DFT results

Compound & System & Functional & Remark & Estimated outward kinetic energy of the ejected HfClO2 after a recoil of 19.76 eV [eV] \\
\hline
initially bare monoclinic HfO2(-111), then modified (O replaced by 2 Cl: 0.8 per nm²) & recoil ejection of HfCl from the surface, kick along the outward normal to the group HfCl as a whole with ligands that it shared with its neighbours, which has 6 Hf-O and 1 Cl-Hf bonds to the surface and whose Hf lies 2.45 Å below the highest atom, 1.31 nm² cell at 0 K & r2SCAN molecular dynamics & not checked against measurements; it probably comes clear as an ion, and the cost of making it neutral is counted & 0.51 \\